First-principles data

When Ga2Mg2SSe4 in P-3m1, No. 164 is calculated with r2SCAN+rVV10, the electron occupation of the 4s subshell per gallium atom is 1.0, the centre of gravity of the occupied Ga 4s states with respect to the top of the valence band is -7.60 eV, the electron occupation of the 4p subshell per gallium atom is 1.7, the electron occupation of the 4p subshell per selenium atom is 4.7, the centre of gravity of the occupied Se 4p states with respect to the top of the valence band is -2.66 eV and the electron occupation of the 3p subshell per sulfur atom is 5.4.
When KAuPSeS2 in C2/m is calculated with r2SCAN+rVV10, the electron occupation of the 3p subshell per potassium atom is 6.0, the centre of gravity of the occupied K 3p states with respect to the top of the valence band is -13.15 eV, the electron occupation of the 5d subshell per gold atom is 9.6, the centre of gravity of the occupied Au 5d states with respect to the top of the valence band is -3.16 eV, the electron occupation of the 3p subshell per phosphorus atom is 3.0 and the electron occupation of the 4p subshell per selenium atom is 4.6.
When AsHRb4 in C2/c, No. 15 is calculated with r2SCAN+rVV10, the electron occupation of the 4p subshell per rubidium atom is 6.0, the centre of gravity of the occupied Rb 4p states with respect to the top of the valence band is -12.32 eV, the electron occupation of the 4s subshell per arsenic atom is 1.8, the centre of gravity of the occupied As 4s states with respect to the top of the valence band is -8.46 eV, the electron occupation of the 4p subshell per arsenic atom is 4.7 and the centre of gravity of the occupied As 4p states with respect to the top of the valence band is -0.35 eV.
When half-Heusler BiLaPt in F-43m, No. 216 is calculated with r2SCAN+rVV10, the electron occupation of the 5d subshell per lanthanum atom is 2.2, the barycentre of the filled part of the La 5d band referenced to the Fermi energy is -2.57 eV, the electron occupation of the 4f subshell per lanthanum atom is 0.2, the barycentre of the filled part of the La 4f band referenced to the Fermi energy is -2.45 eV, the electron occupation of the 5d subshell per platinum atom is 9.0 and the barycentre of the filled part of the Pt 5d band referenced to the Fermi energy is -3.22 eV.
When InPdTi2 in P4/mmm, No. 123 is calculated with r²SCAN, the electron occupation of the 5p subshell per indium atom is 2.6 and the barycentre of the filled part of the In 5p band referenced to the Fermi energy is -2.86 eV.
When Ga5La3O12 in Ia-3d, No. 230 is calculated with r²SCAN, the electron occupation of the 5d subshell per lanthanum atom is 1.1, the centre of gravity of the occupied La 5d states with respect to the top of the valence band is -2.26 eV, the electron occupation of the 4f subshell per lanthanum atom is 0.2, the centre of gravity of the occupied La 4f states with respect to the top of the valence band is -1.32 eV, the electron occupation of the 4s subshell per gallium atom is 0.5 and the centre of gravity of the occupied Ga 4s states with respect to the top of the valence band is -5.29 eV.
When AuIn8Y2 in P4/mmm, No. 123 is calculated with r²SCAN, the electron occupation of the 4d subshell per yttrium atom is 2.3, the barycentre of the filled part of the Y 4d band referenced to the Fermi energy is -2.41 eV, the electron occupation of the 5d subshell per gold atom is 9.5, the barycentre of the filled part of the Au 5d band referenced to the Fermi energy is -5.71 eV, the electron occupation of the 5s subshell per indium atom is 1.1 and the barycentre of the filled part of the In 5s band referenced to the Fermi energy is -5.67 eV.
When Cd4Cs3F12 in Im-3m, No. 229 is calculated with r²SCAN, the electron occupation of the 5p subshell per cesium atom is 6.0, the barycentre of the filled part of the Cs 5p band referenced to the Fermi energy is -4.61 eV, the electron occupation of the 4d subshell per cadmium atom is 9.9, the barycentre of the filled part of the Cd 4d band referenced to the Fermi energy is -5.31 eV, the electron occupation of the 2p subshell per fluorine atom is 5.8 and the barycentre of the filled part of the F 2p band referenced to the Fermi energy is -1.60 eV.
When Ba2LaRh4Sb3 in P-4m2, No. 115 is calculated with r²SCAN, the electron occupation of the 5p subshell per barium atom is 5.9, the barycentre of the filled part of the Ba 5p band referenced to the Fermi energy is -13.57 eV, the electron occupation of the 5d subshell per lanthanum atom is 2.4, the barycentre of the filled part of the La 5d band referenced to the Fermi energy is -2.72 eV, the electron occupation of the 4f subshell per lanthanum atom is 0.3 and the barycentre of the filled part of the La 4f band referenced to the Fermi energy is -1.93 eV.
When Pt4Sb in Imma is calculated with r²SCAN, the electron occupation of the 5d subshell per platinum atom is 9.0, the barycentre of the filled part of the Pt 5d band referenced to the Fermi energy is -3.43 eV, the electron occupation of the 5s subshell per antimony atom is 1.7, the barycentre of the filled part of the Sb 5s band referenced to the Fermi energy is -10.24 eV, the electron occupation of the 5p subshell per antimony atom is 3.0 and the barycentre of the filled part of the Sb 5p band referenced to the Fermi energy is -5.67 eV.
When Ge4TaV in C2/m, No. 12 is calculated with r²SCAN, the electron occupation of the 4p subshell per germanium atom is 2.7 and the barycentre of the filled part of the Ge 4p band referenced to the Fermi energy is -3.75 eV.
We ran r²SCAN on BaO3Te in Pnma, No. 62 and found that its electron occupation of the 2p subshell per oxygen atom is 5.1 and its centre of gravity of the occupied O 2p states with respect to the top of the valence band is -2.10 eV.